First-principles data

When tetragonal Mn<sub>5</sub>In<sub>2</sub>Al (I4/mmm) is calculated with PBEsol, the lowest zone-center optical phonon frequency (negative if imaginary) is 113.8 cm⁻¹.